When Ba4Am3O10 (space group I4/mmm, #139) is calculated with r²SCAN, the E_form is -3.02 eV per atom.
We ran r2SCAN+rVV10 on C26H24Cl6Ga2P2 (space group P-1, #2) and found that its shortest C–H bond length is 1.08 Å, its C–C nearest-neighbor distance is 1.39 Å, its shortest C–P bond length is 1.79 Å and its shortest Ga–Cl bond length is 2.17 Å.
When CaTiSn(PO4)3 (space group R3c, #161) is calculated with r2SCAN+U, the abs(C_Q) for Ti is 56.3 MHz, the highest NQR transition frequency for Ti is 12.1 MHz, the EFG V_zz (Sn) is 0.132 ×10²¹ V/m², the tin electric field gradient (EFG) asymmetry parameter is 0.00, the EFG V_zz (P) is -1.78 ×10²¹ V/m² and the phosphorus electric field gradient (EFG) asymmetry parameter is 0.78.
We ran r²SCAN on Ca2MgZn3Ga4 (space group P-4m2, #115) and found that its Ca 3d PDOS at E_F (states/eV/Ca atom) is 0.37, its Zn 3d PDOS at E_F (states/eV/Zn atom) is 0.015, its Ga 4s PDOS at E_F (states/eV/Ga atom) is 0.043 and its Ga 4p PDOS at E_F (states/eV/Ga atom) is 0.63.